{"formula": "monoclinic ZrO2", "case": "(Nb_Zr + La_Zr) complex, charge +1, spin 1/2, about C1 symmetry, nucleus: Zr with 7 O at 2.03 to 2.51 Å, 2.51 Å from the atom with the most spin", "xc": "PBEsol on HSE06 geometries", "remark": "a lower, rearranged state exists; the isotropic part lacks core polarization", "axial ⁹¹Zr hyperfine coupling b (A∥ = a + 2b) [MHz]": 0.58}
{"formula": "HfZrO4", "sg": "Pc", "case": "Mg on Hf's site next to Ta on Hf's site, polar orthorhombic phase, Hf and Zr in alternate (001) planes, charge 0, spin 1/2, about C1 symmetry, nucleus: Zr with 7 O at 2.02 to 2.28 Å, 2.28 Å from the atom with the most spin", "xc": "HSE06 hybrid DFT", "remark": "the isotropic part lacks core polarization", "axial ⁹¹Zr hyperfine coupling b (A∥ = a + 2b) [MHz]": -0.23}